Calculated properties

Si: silicon with 3 As added and 2 Si removed, in charge state +2, structure e81804 | DFT (r2SCAN) | energy from the start -0.49 eV